First-principles data

Q: What does DFT-r2SCAN give for USbAs (P4/nmm)?
A: The occupation n_6d per U atom is 2.6, the occupation n_5f per U atom is 2.9, the band center ε_5f − EF of occupied U states is -0.84 eV, the occupation n_5s per Sb atom is 1.6, the band center ε_5s − EF of occupied Sb states is -9.49 eV and the occupation n_5p per Sb atom is 3.2.

Q: What does DFT-r2SCAN give for W6Ta5Hf (Immm)?
A: The occupation n_5d per Hf atom is 3.2, the band center ε_5d − EF of occupied Hf states is -1.97 eV, the occupation n_5d per Ta atom is 4.0, the band center ε_5d − EF of occupied Ta states is -2.09 eV, the occupation n_5d per W atom is 5.0 and the band center ε_5d − EF of occupied W states is -1.95 eV.

Task: estimate the DFT-r2SCAN result for Pd2GaAs (P21/c).
Answer: occupation n_4d per Pd atom 9.2, band center ε_4d − EF of occupied Pd states -3.73 eV, occupation n_4s per Ga atom 1.2, band center ε_4s − EF of occupied Ga states -6.71 eV, occupation n_4p per Ga atom 2.0 and band center ε_4p − EF of occupied Ga states -3.70 eV

Q: What does r2SCAN+rVV10 give for C16H14Br2N2O2 (P21/c)?
A: The occupation n_2p per C atom is 2.7, the carbon 2p band centre (filled states only, valence band top at zero) is -4.96 eV, the occupation n_1s per H atom is 0.7, the hydrogen 1s band centre (filled states only, valence band top at zero) is -5.92 eV, the occupation n_2p per O atom is 4.7 and the oxygen 2p band centre (filled states only, valence band top at zero) is -3.34 eV.